{"compound": "NiScMg", "system": "(001) thin film, about 8 Å thick (on the ordered crystal's own axes), with Cd for the outermost Mg", "method": "r2SCAN", "electron work function [eV]": 3.71}
{"compound": "ordered Ga0.2Al0.8N", "space_group": "I-4, No. 82", "method": "r2SCAN", "E_f [eV per atom]": -1.42}